1. Si(100)-(2×1)-H phase with all dimers doubly occupied as H–Si–Si–H, band of the symmetric C-H stretch of CH3 bonded to N (3 modes per cell) at the reacting site after the step Si-H* + Hf(NEtMe)4 → Si-Hf(NEtMe)3* + HNEtMe, computational cell 1.2 nm² in area: r²SCAN+rVV10 (remark: not checked against measurements; this method's intensities are noisy on Si and Ge, and weak ones by twofold or more; the product may have lower forms) infrared band strength per cell for out-of-plane polarisation 16 km/mol
2. α-cristobalite SiO2(101) with a surface OCH3 density of 4.9 nm⁻², band of the rock of CH3 bonded to O (16 modes per cell), computational cell 1.6 nm² in area: r²SCAN+rVV10 (remark: not checked against measurements) infrared band strength per cell for out-of-plane polarisation 290 km/mol
3. β-Si3N4(0001) with 6.0 NH2 and 6.0 NH per nm², band of the bend of NH bonded to two Si (the lower in wavenumber of 2 such; one mode per cell) at the reacting site before the step N-H* + SiMe2(NMe2)2 → N-SiMe2(NMe2)* + HNMe2, 1.5 nm² cell: rev-vdW-DF2 (remark: not checked against measurements; less sure, as it couples to atoms that were held) infrared band strength per cell for out-of-plane polarisation 0.0 km/mol